ScCl3 (No. 148) by HSEsol -> calculated minimum direct energy gap 5.231 eV
Li2CuClBr2 (No. 156) by DFT-PBE -> calculated minimum direct energy gap 1.798 eV